Computed values

B at the Σ17 (530)[001] STGB in bcc W (1 solute atom per 0.88 nm²) was studied in r²SCAN (remark: this method missed its lab check), where its segregation energy from interstitial solution in bulk tungsten to the energetically most favourable site (negative if bound) equals -3.97 eV.

IrO2 (P42/mnm) (rutile-type structure, in shear on (010) along [001], other stresses relaxed) was studied in r²SCAN (remark: run without spin, though a magnetic state lies lower at the highest stress), where its strain energy at 1.4% shear strain equals 0.8 meV atom⁻¹, its strain energy at 3.5% shear strain equals 4.8 meV atom⁻¹, its strain energy at 7% shear strain equals 19.1 meV atom⁻¹, its strain energy at 10.5% shear strain equals 43.0 meV atom⁻¹, its strain energy at 14% shear strain equals 76.6 meV atom⁻¹ and its strain energy at 17.5% shear strain equals 119.9 meV atom⁻¹.

Within HSE06, the In_{Si}-Pt_{Si} complex in c-Si (charge 0, spin 1/2, about Cs symmetry, nucleus: Pt with 3 Si at 2.32 to 2.34 Å and 1 In at 2.63 Å, part of the defect, 2.34 Å from the atom with the most spin) (remark: transition-metal guests' couplings missed their lab check; the orbital term is left out, and may be large) is found to have a ¹⁹⁵Pt dipolar hyperfine constant A_dip (A∥ = A_iso + 2A_dip) of 268 MHz.

Within DD-r2SCAN, Y on Zr's site in monoclinic ZrO2 (P21/c) (net spin 1 μB at charge 0 and 0 μB at charge -1) (remark: the same atoms are lower as another defect; such values missed their lab check) is found to have an effective vibrational energy ħΩ of the charge 0 state along the 0/-1 configuration coordinate of 33 meV, a reorganization energy in charge state -1, from the optimized geometry of charge state 0 of 1.36 eV, a SHR in charge state -1, from the geometry of charge state 0 of 33, an effective vibrational energy ħΩ of the charge -1 state along the 0/-1 configuration coordinate of 36 meV and a 0 K emission peak width (FWHM) for capture of a CBM electron by the 0 charge state of 0.58 eV.